Simulation summary

* quartz (SiO2) (P3_221), O interstitial, charge state -1, C1 symmetry: HSE06 at r2SCAN's lattice defect bond length d_O-Si (shortest) 1.705 angstrom